With transition-state theory on optB88-vdW//r2SCAN+rVV10 (no better than guessing on published processes), we obtain for the initial uptake of tetrakis(dimethylamido)zirconium with no inhibitor on bare Co(0001) versus amorphous SiO2 with 4.1 OH per nm² (precursor at 10 Pa) (remark: r2SCAN+rVV10 missed its lab check on sticking probabilities; first steps on ideal surfaces, not a film's selectivity; one patch of a glass that a learned potential made; the slab has a lower form; this approach missed its lab check on selectivity; uptake on Co(0001) may be too high; uptake on SiO2 may be too high) a log10 of the uptake rate ratio of Co(0001) to SiO2 at 150 °C of 0.0, a log10 of the uptake rate ratio of Co(0001) to SiO2 at 250 °C of 0.0 and a log10 of the uptake rate ratio of Co(0001) to SiO2 at 350 °C of 0.0.